DFT results

Q: What does HSE06 ΔSCF on r2SCAN geometries give for the complex formed by vanadium substituting for silicon and a carbon antisite on the silicon site in 4H-SiC (P6₃mc, no. 186) (4H polytype, charge +1, on the Si site with 4 C at 1.88 to 1.89 Å and the Si site with 4 C at 1.89 to 1.90 Å, atom: V with 4 C at 1.91 to 1.97 Å, part of the defect) (remark: such values missed their lab check, which had only other elements)?
A: The core-level V 2p binding-energy shift (relative to vanadium (V, which isn't a vacancy) on Si's site at charge +1) is -0.08 eV.